{"formula": "orthorhombic perovskite O₃ScY", "case": "La_Y center, substitution level 1/8", "xc": "r²SCAN", "substitution energy [eV]": 0.36}
{"formula": "WMoS4", "case": "Sc substituting for Mo in a sheet, 1 in 6", "xc": "GGA-PBEsol", "remark": "doubtful", "substitution energy [eV]": 0.53}
{"formula": "B11 AuTi", "case": "Re_Au center, substitution level 1/16", "xc": "r2SCAN+SOC", "remark": "doubtful: it includes the strain energy of another functional's geometry", "substitution energy [eV]": 1.80}
{"formula": "NaLa2TaO6", "sg": "R3", "case": "F substituting for O (site 1 of 2), 1 in 24", "xc": "GGA-PBEsol", "substitution energy [eV]": 0.90}